Computed values

With DFT-r2SCAN, we obtain for Cd$_2$O$_6$SbY [#146] a heat of formation of -2.1 eV/atom. Calculations on CdGaSc$_2$ [#71] with r2SCAN+rVV10 yield a DOS within ~0.4 eV of E$_F$ of 0.651 states/eV per atom. With DFT-PBEsol, we obtain for CuSc2CrO6 [C2/m] (remark: doubtful) a Debye temperature from elastic constants of 444.9 K. Calculations on V$_3$W [#225] with rSCAN yield a DOS within ~0.2 eV of E$_F$ of 1.334 states/eV per atom and a mean magnitude of the group velocity on the Fermi surface of 4.440 10⁵ m/s. Calculations on AlAsIn$_3$P$_3$ [#38] with PET-MAD-S 1.6 (machine-learned potential) yield a V/N of 25 A^3/atom. Calculations on B$_3$Ni$_2$Pt [#12] with DFT-PBEsol yield a heat of formation of -0.2 eV/atom. With MACE-MPA-0 (machine-learned potential), we obtain for AuIn$_4$Sb$_5$ [#44] a heat of formation of -0.1 eV/atom. Calculations on Ag$_2$LiNbSe$_4$ [#111] with PET-OMat-S (machine-learned potential) yield a bulk modulus B of 15 GPa. With DFT-r2SCAN, we obtain for CoGe$_2$ [#58] a lowest zone-centre optic mode frequency (negative when imaginary) of 66.35 cm^-1. Calculations on RuCuBi2O6 [R3] (at 4 GPa) with PBEsol+SOC (remark: not the ground state; doubtful: the run may have ended in a false, metastable or unconverged electronic or spin state) yield a DOS within ~0.2 eV of E$_F$ of 0.764 states/eV per atom and a highest spin magnetic moment among all atomic sites of 0.006 μ_B. With AM05, we obtain for AuCu$_4$In [#156] a V/N of 14 A^3/atom. With DFT-r2SCAN, we obtain for Zr5V [C2/m] a V/N of 21 A^3/atom. Calculations on NiRuSc$_2$ [#123] (at 20 GPa) with DFT-PBEsol yield a V/N of 14 A^3/atom. Calculations on As$_2$InN$_2$Sb$_3$ [#156] with HSE12 (remark: doubtful: it relaxed to a cell whose proportions differ from the given one's by over 8%; without LO-TO splitting) yield a top zone-centre optical mode of 577 cm^-1. With DFT-HSE06, we obtain for Ca$_6$O$_2$Se$_3$ [#12] (+0.5% biaxial strain in the (001) plane) a computed E$_{gap}$ of 0.7 eV. Calculations on InV$_3$ [#223] with PET-OMAD-S (machine-learned potential) yield a lowest zone-centre optic mode frequency (negative when imaginary) of 63.32 cm^-1. Calculations on AlBiTe$_2$ [#15] with DFT-PBEsol yield a heat of formation of -0.2 eV/atom. With r2SCAN+D3(BJ), we obtain for GaO$_6$SbSr$_2$ [#87] a V/N of 12 A^3/atom. Calculations on Co$_2$Si [#194] with PBEsol+SOC yield a DOS within ~0.2 eV of E$_F$ of 0.893 states/eV per atom. With B1WC, we obtain for LuNaO$_2$ [#194] (-1% uniaxial strain along [1-100]) a computed E$_{gap}$ of 5.1 eV. Calculations on IrPtAg2Cu6 [Pm] with DFT-HSE06 yield a V/N of 14 A^3/atom. With PET-OMat-S (machine-learned potential), we obtain for Ti3InN [Pm-3m] (+2% biaxial strain in the (001) plane, other dimensions held) a lowest zone-centre optic mode frequency (negative when imaginary) of 154.8 cm^-1. With DFT-HSE06, we obtain for AsIn$_5$PSb$_3$ [#160] a heat of formation of -0.2 eV/atom. Calculations on FrCdCl3 [Pm-3m] with HSE06+BSE yield a refractive index at 589 nm including excitonic effects of 2.022.